Computed values

According to PBE, Ag4Al3In [P-6m2] (remark: doubtful) has an alloy formation enthalpy from the P-6m2 parent compounds AgAl and AgIn of 28.47 meV/atom.